{"compound": "AlOs", "space_group": "#221", "system": "one P atom captured by the Os monovacancy, P next to 7 Os and 4 Al, one Al atom moved from its own site to a site of Os", "method": "DFT-r2SCAN", "lowest of the three local vibrational mode energies of P (host atoms fixed) [meV]": 32, "intermediate ħω of the three localized P modes in a rigid host lattice [meV]": 32, "highest of the three localised-mode energies of phosphorus (frozen host) [meV]": 39}